Calculations on ordered Sn₀.₇₅Ge₀.₂₅O₂ [Immm, No. 71] with DFT-PBEsol yield a volume of 11 Å³/atom.
Calculations on Pb₄Ge₂SeTe₅ [P3m1, No. 156] with DFT-HSE06 yield a calculated bandgap energy of 0.8 eV.
Calculations on Ga₃Al₂AsSb₄ [Imm2, No. 44] (-0.75% uniaxial deformation along [010]) with DFT-r2SCAN yield a strain energy per atom of 0.452 meV/atom and a tension-positive uniaxial stress of -0.700 GPa.
With r2SCAN+SOC, we obtain for ordered AlP₀.₅Sb₀.₅ [Pmc2₁, No. 26] (remark: doubtful: it includes the strain energy of another functional's geometry) a heat of formation of -0.5 eV atom⁻¹.
Calculations on Ba4SrO5 [I4/m] with DFT-HSE06 yield a calculated E_g (direct) of 3.485 eV.
With PET-MAD-S 1.6 (machine-learned potential), we obtain for PdAu₂Sn₄ [R3̄m, No. 166] (+2% uniaxial deformation along [0001]) a strain energy per atom of 2.528 meV/atom and a tension-positive uniaxial stress of 1.675 GPa.
With DFT-r2SCAN, we obtain for CaMgAu2 [P4/mmm] (+2.4% shear strain between [100] and [001]) an avg. NN distance r_NN of 2.906 angstrom, a shortest center-to-vertex distance in the Au coordination polyhedron of 2.840 angstrom and a maximum first-shell Au–neighbour separation r_max of 3.470 angstrom.
Calculations on V₂Ta₃ [R3̄m, No. 166] (at the lattice parameters of V₂Mo₃) with DFT-r2SCAN yield an electronic DOS in a window of about ±0.2 eV centered on the Fermi energy of 1.233 states/eV per atom, an isotropically averaged Drude plasma energy of 6.362 eV, a ħω_p,ab of 6.257 eV, an unscreened plasma frequency along c of 6.565 eV, a mean ρ_0 × λ over crystal directions of 5.792 10⁻¹⁶ Ω m² and a ρλ perpendicular to the c-axis of 6.041 10⁻¹⁶ Ω m².